We ran HISS on CoV [#221] and found that its DOS near EF (about ±0.2 eV) is 0.156 states/eV per atom, its spin polarization near EF is 30.09 % and its largest on-site spin moment is 1.794 Bohr magnetons.

When PtLaP [#194] is calculated with DFT (PBEsol), the DOS near EF (about ±0.2 eV) is 0.400 states/eV per atom, the G_Hill is 51.50 GPa, the VRH Young's modulus is 136.1 GPa, the elastic stiffness coefficient c11 is 229.9 GPa, the elastic stiffness coefficient c12 is 117.8 GPa and the elastic stiffness coefficient c13 is 81.14 GPa.

We ran HSE12+SOC on LaPt4Zn2 [I4/mmm] and found that its DOS near EF (about ±0.2 eV) is 0.361 states/eV per atom.

We ran DFT (PBEsol) on HfFeIrIn [F-43m] (-2.4% biaxial strain in the (110) plane) and found that its DOS near EF (about ±0.2 eV) is 0.246 states/eV per atom, its avg. Fermi velocity vF is 2.477 10⁵ m/s, its energy difference ΔE with respect to the unstrained lattice is 23.17 meV atom⁻¹ and its direction-averaged in-plane stress σip (positive for tension) is -10.35 GPa.

We ran DFT-LDA on Zn₅V [#65] and found that its DOS near EF (about ±0.2 eV) is 0.453 states/eV per atom.

We ran r2SCAN meta-GGA on D03 YMg₃ [#225] (remark: doubtful: the k-mesh, or the interpolation on it, may be too coarse) and found that its DOS near EF (about ±0.2 eV) is 0.425 states/eV per atom and its avg. Fermi velocity vF is 6.876 10⁵ m/s.

When GaAl₃N₂Bi₂ [#35] (cell parameters taken from GaAl₃N₂Sb₂) is calculated with r2SCAN meta-GGA, the DOS near EF (about ±0.2 eV) is 0.215 states/eV per atom.

When GeSiC [#44] (+3% strain applied along the [100] axis) is calculated with DFT (PBEsol), the DOS near EF (about ±0.2 eV) is 0.061 states/eV per atom, the energy difference ΔE with respect to the unstrained lattice is 6.898 meV atom⁻¹ and the uniaxial tensile stress (negative in compression) is 5.738 GPa.

We ran DFT-LDA on PdZrMg₂ [#123] and found that its DOS near EF (about ±0.2 eV) is 0.769 states/eV per atom.

We ran HLE17 on Sn₂GePb₅ [#6] and found that its DOS near EF (about ±0.2 eV) is 0.212 states/eV per atom.

We ran DFT-LDA on Al₇Y₂Mg [#115] (remark: doubtful) and found that its DOS near EF (about ±0.2 eV) is 0.405 states/eV per atom.

We ran OFR2 on SnCu₂Ti [#123] and found that its DOS near EF (about ±0.2 eV) is 0.706 states/eV per atom and its avg. Fermi velocity vF is 3.360 10⁵ m/s.

When AgZn₃ [#65] is calculated with r2SCAN+D3(BJ), the DOS near EF (about ±0.2 eV) is 0.228 states/eV per atom and the avg. Fermi velocity vF is 11.51 10⁵ m/s.

We ran DFT-LDA on tantalum tetraboride (TaB₄) [#194] and found that its DOS near EF (about ±0.2 eV) is 0.260 states/eV per atom.

When PtW₂ [#140] is calculated with DFT (PBEsol), the DOS near EF (about ±0.2 eV) is 0.643 states/eV per atom, the G_Hill is 83.10 GPa, the VRH Young's modulus is 228.4 GPa, the elastic stiffness coefficient c11 is 430.0 GPa, the elastic stiffness coefficient c12 is 297.2 GPa and the elastic stiffness coefficient c13 is 167.7 GPa.

We ran BEEF-vdW on Al₃CuRu₂ [#38] and found that its DOS near EF (about ±0.2 eV) is 0.482 states/eV per atom.

When ScGe₂SbSe₅ [#156] is calculated with r2SCAN+rVV10, the DOS near EF (about ±0.2 eV) is 0.163 states/eV per atom.

We ran DFT-LDA on YGa [Cmcm] and found that its DOS near EF (about ±0.2 eV) is 0.883 states/eV per atom and its avg. Fermi velocity vF is 2.878 10⁵ m/s.

When SnCuAgZr [#216] is calculated with rev-vdW-DF2, the DOS near EF (about ±0.2 eV) is 0.484 states/eV per atom and the avg. Fermi velocity vF is 4.283 10⁵ m/s.

When Pt₇Sb [#225] is calculated with DFT (PBEsol), the DOS near EF (about ±0.2 eV) is 1.095 states/eV per atom.

We ran DFT (PBEsol) on BiSnHgSb [#24] and found that its DOS near EF (about ±0.2 eV) is 0.122 states/eV per atom.

We ran OFR2 on PtCd [P4/mmm] and found that its DOS near EF (about ±0.2 eV) is 0.275 states/eV per atom and its avg. Fermi velocity vF is 10.18 10⁵ m/s.

When AgAu₂Cu₂ [#15] (under biaxial strain of +0.75% in the (001) plane) is calculated with HSE03, the DOS near EF (about ±0.2 eV) is 0.237 states/eV per atom, the energy difference ΔE with respect to the unstrained lattice is 0.872 meV atom⁻¹ and the direction-averaged in-plane stress σip (positive for tension) is 1.147 GPa.

We ran rev-vdW-DF2 on SiSn [#38] and found that its DOS near EF (about ±0.2 eV) is 0.093 states/eV per atom.